Calculated properties

## MoSTe in R3m, -1.5% biaxial strain in the (0001) plane
PBE+D3(BJ) results
frequency of the lowest Γ-point optical mode (negative values denote imaginary frequencies): 162.3 cm^-1

## In4Ga2P3As3 in Cm
AM05 results
remark: doubtful: it includes the strain energy of another functional's geometry
E_f: -0.25 eV/atom

## orthorhombic Al3PAs2 in Imm2, #44, -2% [010] uniaxial strain
PBEsol+SOC results
hole effective mass (harmonic mean over directions): 0.275 m₀

## AgGaSSe, sheet, on the lattice of InGaSSe
GGA-PBEsol results
DOS within ~0.2 eV of EF: 0.583 states/eV per atom

## Ba2MnHgS4 in P4/mmm, spins alternating (110) planes
HSE03 results
magnetic moment: 0.00 μ_B/atom

## monoclinic Ga5AlN6 in Cm, #8, biaxially strained by +2.4% in the (010) plane
SevenNet-l3i5 (machine-learned potential) results
strain energy per atom: 15.12 meV per atom
half-trace of the in-plane stress tensor (compression negative): 8.611 GPa

## antifluorite Mg2Ge in Fm-3m, #225
GGA-PBE results
mean atomic volume: 22.1 Å³/atom

## rhombohedral LiScF4 in R-3m, #166, at 5 gigapascals
GGA-PBE results
ΔV/V0: -6.782 %

## alpha-quartz SiO2
mBJ results
remark: doubtful
hole effective mass (harmonic mean over directions): 4.029 m₀

## trigonal Rb4PtPdC4 in P-3m1, #164
PET-MAD-S 1.6 (machine-learned potential) results
frequency of the lowest Γ-point optical mode (negative values denote imaginary frequencies): 38.97 cm^-1

## GaP in R-3m
GGA-PBEsol results
remark: doubtful
static dielectric constant ε0: 13.8
experiment: GaP (cubic, F-43m): static permittivity = 11.11

## tetragonal Zn2SSe in P-4m2, #115, biaxially strained by +2.4% in the (110) plane, cell otherwise fixed
Stillinger-Weber (force field) results
strain energy per atom: 14.21 meV per atom
half-trace of the in-plane stress tensor (compression negative): 4.223 GPa

## tetragonal Pb2HfZrO6 in P4/mmm, #123, at 8 gigapascals
GGA-PBE results
ΔV/V0: -4.399 %

## rhombohedral RuNiSi4 in R-3m, #166
PET-OMat-S (machine-learned potential) results
frequency of the lowest Γ-point optical mode (negative values denote imaginary frequencies): 85.88 cm^-1

## Co2CCl2 in P-3m1
rVV10 results
mean atomic volume: 13.9 Å³/atom

## rhombohedral Al2PAs in R3m, #160, biaxially strained by +2.25% in the (11-20) plane
GGA-PBEsol results
(11-20) out-of-plane strain: -1.312 %

## trigonal LiGaS2 in P3m1, #156
DFT-LDA results
bulk modulus K: 48 GPa

## orthorhombic IrRuGeSi in Pmn21, #31
PET-OMat-S (machine-learned potential) results
Hill shear modulus: 90.56 GPa
Hill Young's modulus EH: 236.0 GPa

## monoclinic GeSi13 in Cm, #8, biaxially strained by -4.5% in the (001) plane
GGA-PBEsol results
distance from Ge to its farthest first-shell neighbor: 2.374 Å
(001) out-of-plane strain: 3.262 %

## NbMo3O8 in C2/m
GGA-PBEsol results
mean Mo-site bond distance (CN = 6): 2.007 Å

## rhombohedral ZrSi4C5 in R3m, #160, fixed GeSi4C5 cell
GFN1-xTB (tight binding) results
computed smallest valence-to-conduction band gap at the same k-point: 1.017 eV

## HfSn3S8, freestanding sheet, -1% equibiaxial in-plane strain
GGA-PBEsol results
strain energy per atom: 2.303 meV per atom
avg. in-plane σ2D (tension > 0): -0.927 N/m

## VSnSe4, freestanding sheet
WC results
computed VBM–CBM gap: 0.00 eV

## HfTa2MoC4 in R3m, +3% uniaxial strain along [1-100], other dimensions held
r2SCAN meta-GGA results
DOS within ~0.2 eV of EF: 0.329 states/eV per atom
strain energy per atom: 17.36 meV per atom
tension-positive uniaxial stress: 16.11 GPa

## tetragonal PtCuAl4 in P4/mmm, #123
MACE-MPA-0 (machine-learned potential) results
remark: without LO-TO splitting
maximum zone-center phonon frequency (no LO-TO splitting): 335 cm^-1

## Sc3InGaN5 in I4mm, +0.5% uniaxial strain along [001]
GGA-PBEsol results
mean atomic volume: 11.2 Å³/atom

## Hf6S10TeSe, sheet, +2% biaxial strain in its plane
GGA-PBE results
conduction band minimum below the vacuum level: 4.94 eV

## orthorhombic BaPbTi2O6 in Amm2, #38, fixed BaPbZr2O6 cell
GGA-PBEsol results
average electron effective mass: 1.32 m₀

## trigonal Ge2VSbS5 in P3m1, #156
rev-vdW-DF2 results
largest on-site spin moment: 1.951 Bohr magnetons

## tetragonal TaAlN in P4/nmm, #129
GGA-PBE results
remark: without LO-TO splitting
maximum zone-center phonon frequency (no LO-TO splitting): 613 cm^-1

## rhombohedral ZnIn2SiO6 in R-3, #148
GGA-PBEsol results
mean atomic volume: 10.5 Å³/atom

## trigonal HfSnSe4 in P-3m1, #164, at 1.5 gigapascals
PBE+D3(BJ) results
lattice constant a: 3.744 Å
length of lattice vector c: 11.86 Å
ρ_calc: 7.072 g cm⁻³
average nearest-neighbor distance: 2.683 Å
shortest bond length from Hf to its first coordination sphere: 2.672 Å
distance from Hf to its farthest first-shell neighbor: 2.672 Å